1. As$_2$AuLa$_2$O (space group #12): r²SCAN + spin-orbit coupling valence spin splitting 0.00 meV, valence spin splitting coefficient α 0.00 eV Å, conduction spin splitting 0.00 meV, conduction spin splitting coefficient α 0.00 eV Å
2. F$_5$LaZn (space group #15): r²SCAN + spin-orbit coupling valence spin splitting 0.00 meV, valence spin splitting coefficient α 0.00 eV Å, conduction spin splitting 0.00 meV, conduction spin splitting coefficient α 0.00 eV Å
3. BaN$_2$Ti (space group #129): r²SCAN + spin-orbit coupling valence spin splitting 0.00 meV, valence spin splitting coefficient α 0.00 eV Å, conduction spin splitting 0.00 meV, conduction spin splitting coefficient α 0.00 eV Å
4. wurtzite CdTe (space group P63mc): r²SCAN + spin-orbit coupling valence spin splitting 0.00 meV, conduction spin splitting 0.00 meV, conduction spin splitting coefficient α 0.13 eV Å